According to transition-state theory on rev-vdW-DF2//r²SCAN+rVV10 (no better than guessing on published processes), the initial uptake of tricarbonyl(trimethylenemethane)ruthenium after the inhibitor bis(dimethylamino)dimethylsilane (100 Pa; a full layer wherever it stays) on bare C54-TiSi2(001) versus methylated amorphous SiO2 (a model of SiOCH), with 2.8 Si-CH3 and 1.4 OH per nm² (partial pressure of the precursor: 10 Pa) (remark: this method missed its lab check on sticking probabilities; first steps on ideal surfaces, not a film's selectivity; one patch of a glass that a learned potential made; the slab has a lower form; the slab may have a lower form; this approach missed its lab check on selectivity; uptake on SiOCH may be too high; uptake on TiSi2(001) may be too high) has a decimal log of the ratio of uptake rates on TiSi2(001) and on SiOCH at 250 °C of 19.1 and a decimal log of the ratio of uptake rates on TiSi2(001) and on SiOCH at 350 °C of 16.7.